Compound & System & Functional & Remark & Result \\
\hline
Nb substituting for W in free-standing monolayer 2H-WSe2 & - & r2SCAN+rVV10 & depends on the cell's size; a carrier spreads over the cell; a lower bound, as the guest's own compounds aren't counted; not checked against measurements & formation energy at q = 0 under tungsten-rich conditions with body-centered cubic niobium as the Nb source -0.96 eV; formation energy at q = 0 under selenium-rich conditions with body-centered cubic niobium as the Nb source -2.59 eV \\
hydrogenated a-SiC containing 42 atom % H (Si40C44H60 supercell) & reaction Si-Si + H2 → Si-H + H-Si of one molecule with one Si-Si bond, at one 2.4 Å bond picked as typical, with the attacked Si bonded to 3 C and 1 Si, and the leaving Si to 1 H, 1 C and 2 Si at angles of 106°, 107° and 115° to the bond & r2SCAN+rVV10 & not checked against measurements; the glass is a bond-switching model & pre-reaction complex (PRC) formation energy from the free gas molecule and the empty glass host -0.11 eV \\
reaction CH3C* → CH3* + C* on Si-terminated ZrSi2(021) (axes c < a < b) & - & optB88-vdW//rev-vdW-DF2 & not checked against measurements & reaction energy with each species adsorbed separately -0.51 eV \\
the gas-phase dissociation Mo(NtBu)(OH)2⁺ → Mo(OH)2 + NtBu⁺ (rearranged) & - & ωB97M-V//ωB97X-D3(BJ) & not checked against measurements & 0 K dissociation energy 3.95 eV \\